Simulation summary

Calculations on the O(N)–S(N) pair in cubic BN (charge +1, spin 1/2, about Cs symmetry, nucleus: B with 3 N at 1.53 to 1.54 Å and 1 S at 1.79 Å, 2.95 Å from the atom with the most spin, mean of 2 alike) with r2SCAN on HSE06 geometries (remark: this charge is never the stable one) yield a CQ(¹¹B) of 0.89 MHz and an integrated spin magnetization in the atom's Voronoi volume of 0.019 electrons.